Calculated properties

Ca3ScHf2As6 (C2/m) was studied in r2SCAN, where its states at the Fermi level equals 0.20 per eV per atom.
Hf2PtZn (Amm2) was studied in r2SCAN, where its resistivity times mean free path along worst axis equals 16.8 ×10⁻¹⁶ Ω m².
BaLaZn$_{2}$ (P4/mmm, no. 123) was studied in r2SCAN, where its unscreened plasma energy of free electrons equals 4.07 eV, its least unscreened plasma energy over polarisations equals 3.28 eV, its lowest plasmon equals 9.40 eV, its plasmonic quality −ε1/ε2 at 633 nm equals 0.29, its sunlight absorbed by an opaque piece equals 38 % and its daylight through a 10 nm film equals 27 %.
Within r2SCAN+rVV10, AuSb$_{3}$S (P2$_{1}$/m, no. 11) is found to have a volume of 25.0 Å³ per atom.